Calculated properties

Crystal  Space group  Theory  Net moment [μB per atom]
La6GaAl  I4/mmm, No. 139  DFT (r2SCAN)  0.00
mullite-type Bi2Fe2Al2O9  -  r2SCAN+U  0.00
Ag2TiF7  C2/c, No. 15  DFT (r2SCAN)  0.00
VPd4Cu3  P4/mmm, No. 123  DFT (r2SCAN)  0.00
Cr4RhPd  F-43m, No. 216  DFT (r2SCAN)  0.00
Np2AsH2Se  P-3m1, No. 164  DFT (r2SCAN)  1.17
Gd6C3Cl5  C2/m  DFT (r2SCAN)  0.00
CaAg(SeO4)2  C2/m, No. 12  DFT (r2SCAN)  0.00
CaTi4O8  C2/m  r2SCAN+U  0.15
RbKV2Br8  R-3, No. 148  r2SCAN+U+rVV10  0.33
Y2ScPd  P4/mmm  DFT (r2SCAN)  0.47
BaLa2CrN4  Cmcm  DFT (r2SCAN)  0.00